Simulation summary

Formula & Space group & Theory & Theoretical band gap [eV] \\
\hline
Bi3S3O2 & I4/mmm & HSEsol & 0.76 \\